DFT results

According to r2SCAN meta-GGA, a defect pair of a substitutional As impurity and a substitutional N impurity in diamond cubic Si (charge 0, C3v symmetry) has a mean distance from N to 3 Si neighbours (for the defect's N, 64-site cell, one k-point) of 1.837 Å and a net spin moment of 0 μB.